DFT results

LAK on r2SCAN geometries run on low-density amorphous InGaZnO4 (5.24 g/cm³), Ga atom (bonded to 4 O; 3.59 Å from the defect) at interstitial H (charge -1; as a hydroxyl; nearest metals Zn at 2.4 Å, Zn at 2.4 Å, Ga at 2.6 Å, In at 2.9 Å and In at 3.5 Å) (remark: such values missed their lab check; a learned potential made the glass; it may ionize in a larger cell; metals trap two of the electrons, and in HSE06 such forms are almost never as stable as charge +1) finished: quadrupole coupling C_Q of ⁷¹Ga = 21.4 MHz
r2SCAN meta-GGA run on amorphous In-Ga-O with In:Ga = 1:2, Ga atom (bonded to 5 O; 3.52 Å from the defect) at interstitial H (charge +1; as a hydroxyl; nearest metals Ga at 2.5 Å, Ga at 2.5 Å, Ga at 2.7 Å, Ga at 3.3 Å and Ga at 3.5 Å) (remark: such values missed their lab check; a learned potential made the glass; the sign means little, as η is near 1) finished: quadrupole coupling C_Q of ⁷¹Ga = 22.6 MHz, field-gradient asymmetry η = 0.92
r2SCAN meta-GGA run on amorphous In-Ga-Zn oxide (In:Ga:Zn = 1:1:4), Ga atom (bonded to 4 O at 1.83 to 1.91 Å), defect-free, quenched sample 2 (remark: such values missed their lab check; a learned potential made the glass) finished: quadrupole coupling C_Q of ⁷¹Ga = -9.4 MHz, field-gradient asymmetry η = 0.88
r2SCAN with semicore states run on amorphous Ga2O3, Ga atom (bonded to 4 O at 1.85 to 1.91 Å), quenched structure 4, no defects (remark: such values missed their lab check; a learned potential made the glass) finished: quadrupole coupling C_Q of ⁷¹Ga = -10.3 MHz
r2SCAN meta-GGA run on amorphous Ga-Zn oxide (Ga:Zn = 5:1), Ga atom (bonded to 5 O; 2.41 Å from the defect) at interstitial H (charge -1; as a hydroxyl; nearest metals Ga at 2.4 Å, Ga at 2.4 Å, Zn at 2.9 Å, Ga at 2.9 Å and Ga at 3.3 Å) (remark: such values missed their lab check; a learned potential made the glass; metals trap two of the electrons, and in HSE06 such forms are almost never as stable as charge +1) finished: quadrupole coupling C_Q of ⁷¹Ga = 17.2 MHz, field-gradient asymmetry η = 0.83
r2SCAN meta-GGA run on amorphous In-Ga oxide (In:Ga = 1:5), Ga atom (bonded to 5 O; to 4 O without the defect; 3.24 Å from the defect) at an O vacancy (charge +2; the missing O was bonded to 3 Ga; nearest metals Ga at 2.0 Å, Ga at 2.2 Å, Ga at 2.3 Å, Ga at 3.2 Å and Ga at 3.9 Å) (remark: such values missed their lab check; a learned potential made the glass; the sign means little, as η is near 1) finished: quadrupole coupling C_Q of ⁷¹Ga = -18.6 MHz, field-gradient asymmetry η = 0.93
r2SCAN with semicore states run on amorphous In-Ga-Zn oxide (In:Ga:Zn = 2:1:1), Ga atom (bonded to 4 O at 1.83 to 1.89 Å) (the highest in coupling of 3 such), defect-free, quenched sample 6 (remark: such values missed their lab check; a learned potential made the glass) finished: quadrupole coupling C_Q of ⁷¹Ga = 20.4 MHz